Calculated properties

With r²SCAN + Kubo-Greenwood on PBEsol geometries, we obtain for Rh80B20 (amorphous) (melt-quenched, atoms at rest) (remark: this method missed its lab check on glasses; a learned potential made the glass) a residual resistivity of 77.4 micro-ohm cm.
Calculations on randomly placed Ni vacancies in NiSi (space group Pnma) (6.2 per 100 lattice sites, or 12% of the Ni sites, atoms at rest, averaged over directions) with LDA + Kubo-Greenwood on PBEsol geometries (remark: not checked against measurements; a cell changed shape, which a film might not allow) yield a residual resistivity ρ_0 of 56.5 micro-ohm cm and a residual resistivity per unit defect concentration of 9.0 μΩ cm per % of sites.
Calculations on vacancies created by randomly removing Pt atoms in PtSi (space group Pnma) (3.0 per 100 lattice sites, or 6% of the Pt sites, atoms at rest, averaged over directions) with PBEsol + Kubo-Greenwood (remark: not checked against measurements; the perfect host distorts too; part may come from the host's own distortion) yield a residual resistivity ρ_0 of 86.0 micro-ohm cm and a residual resistivity per unit defect concentration of 29 μΩ cm per % of sites.
Calculations on anti-site disordering in AlY (space group Cmcm) (long-range order parameter 0.00, where 1 is ordered and 0 random, atoms at rest, averaged over directions) with PBEsol + Kubo-Greenwood (remark: not checked against measurements; even the perfect host changes shape in PBEsol, so it may not keep this structure; the lattice partly rebuilt itself on relaxing; a cell changed shape, which a film might not allow) yield a residual resistivity ρ_0 of 193 micro-ohm cm.
Calculations on randomly placed Cu atoms on Al sites in RhAl (space group Pm-3m) (11.8 per 100 lattice sites, or 24% of the Al sites, atoms at rest, averaged over directions) with PBEsol + Kubo-Greenwood (remark: not checked against measurements) yield a residual resistivity ρ_0 of 40.2 micro-ohm cm and a residual resistivity per unit defect concentration of 3.4 μΩ cm per % of sites.
With LDA + Kubo-Greenwood on PBEsol geometries, we obtain for randomly distributed Co_Al substitutional defects in AlCo (space group Pm-3m) (6.1 per 100 lattice sites, or 12% of the Al sites, begun with parallel moments, atoms at rest, averaged over directions, two spin channels in parallel) (remark: not checked against measurements; the extrapolation to zero broadening is over 20% unsure; spin mixing could raise it) a residual resistivity ρ_0 of 96.7 micro-ohm cm and a residual resistivity per unit defect concentration of 16 μΩ cm per % of sites.
With PBEsol + Kubo-Greenwood, we obtain for randomly placed C vacancies in TiC (space group Fm-3m) (5.8 per 100 lattice sites, or 12% of the C sites, atoms at rest, averaged over directions) (remark: not checked against measurements) a residual resistivity ρ_0 of 201 micro-ohm cm and a residual resistivity per unit defect concentration of 35 μΩ cm per % of sites.
With PBEsol + Kubo-Greenwood, we obtain for vacancies created by randomly removing Si atoms in Ni2Si (space group Pnma) (6.2 per 100 lattice sites, or 19% of the Si sites, atoms at rest, averaged over directions) (remark: not checked against measurements) a residual resistivity ρ_0 of 98.5 micro-ohm cm and a residual resistivity per unit defect concentration of 16 μΩ cm per % of sites.
Calculations on vacancies created by randomly removing Al atoms in HfAl3 (space group I4/mmm) (D022 structure, 6.2 per 100 lattice sites, or 8% of the Al sites, atoms at rest, averaged over directions) with PBEsol + Kubo-Greenwood (remark: not checked against measurements) yield a residual resistivity ρ_0 of 109 micro-ohm cm and a residual resistivity per unit defect concentration of 17 μΩ cm per % of sites.
Calculations on randomly placed interstitial H atoms in Ru (space group P63/mmc) (3.1 per 100 lattice sites, atoms at rest, averaged over directions) with LDA + Kubo-Greenwood on PBEsol geometries (remark: not checked against measurements; the extrapolation to zero broadening is over 20% unsure; may be somewhat high, as the method gives the perfect crystal a resistivity too) yield a residual resistivity ρ_0 of 1.1 micro-ohm cm and a residual resistivity per unit defect concentration of 0.35 μΩ cm per % of sites.
With r²SCAN + Kubo-Greenwood on PBEsol geometries, we obtain for randomly placed B atoms on Si sites in MoSi2 (space group I4/mmm) (12.2 per 100 lattice sites, or 18% of the Si sites, atoms at rest, averaged over directions) (remark: not checked against measurements; the host has few or slow carriers, so it may be off severalfold) a residual resistivity ρ_0 of 76.9 micro-ohm cm and a residual resistivity per unit defect concentration of 6.3 μΩ cm per % of sites.
Calculations on randomly distributed Al_Re substitutional defects in AlRe2 (space group I4/mmm) (6.2 per 100 lattice sites, or 9% of the Re sites, atoms at rest, averaged over directions) with LDA + Kubo-Greenwood on PBEsol geometries (remark: not checked against measurements) yield a residual resistivity ρ_0 of 172 micro-ohm cm and a residual resistivity per unit defect concentration of 28 μΩ cm per % of sites.